Calculations on the reaction Si-H* + SiH4 → Si-SiH3* + H2 (ligand exchange on a hydrogen-ended surface) on H/Si(100)-(2×1) with one H at each end of every dimer (simulation cell of area 1.18 nm²) with HSE06-D3(BJ)//r2SCAN+rVV10 with a ωB97M-V cluster correction (remark: not checked against measurements) yield an activation energy from the adsorbed state of 2.85 eV, an energy of the transition state with respect to the infinitely separated reactants of 2.58 eV, a reverse barrier from the adsorbed products of 2.73 eV and an overall Ea (max. rise from any state to a later state, incl. desorption) of 2.85 eV.
With r2SCAN+rVV10, we obtain for the etch step (*O)3SiCl + HF(g) + H2O(g) → (*O)2SiClF + *OH + H2O(g) (HF breaking the Si-O back bond, with H2O as the proton's relay) on OH-terminated SiO2(101) (α-cristobalite, single silanols, 4.9 OH nm⁻²) (in-plane cell area of 1.63 nm²) (remark: this method missed its lab check on barriers; a higher saddle may lie on the way; a lower path may exist) an activation energy from the adsorbed state of 1.54 eV, an ETS (relative to separated reactants) of 0.13 eV and a reverse barrier from the adsorbed products of 0.48 eV.